Computed values

r2SCAN+U run on CoCrZrO5 [P21/c] finished: density = 5.77 g/cm³, energy above competing phases = 77 meV/atom
r2SCAN+rVV10 run on SnPbTl8Te6 [No. 87] finished: density = 8.84 g/cm³, energy above competing phases = 0 meV/atom, cohesive energy = 2.89 eV/atom
r2SCAN+U run on VMg3O4 [No. 166] finished: density = 4.12 g/cm³, energy above competing phases = 0 meV/atom
r²SCAN run on RuNiBa2Te6 [No. 2] finished: density = 6.18 g/cm³, energy above competing phases = 73 meV/atom, cohesive energy = 3.83 eV/atom, states at Fermi level = 0.29 per eV per atom
r2SCAN+U run on Fe3LaBaO7 [No. 35] finished: density = 4.99 g/cm³, energy above competing phases = 48 meV/atom
r²SCAN run on Ir2Sc6B [No. 123] finished: density = 6.55 g/cm³, energy above competing phases = 102 meV/atom, cohesive energy = 5.63 eV/atom, states at Fermi level = 0.53 per eV per atom
r2SCAN+rVV10 run on BiMg2 [No. 139], non-spin-polarized finished: density = 5.76 g/cm³, cohesive energy = 2.28 eV/atom, states at Fermi level = 0.208 per eV per atom
r2SCAN+U run on Rh4FeCu3O9 [No. 187] finished: density = 6.77 g/cm³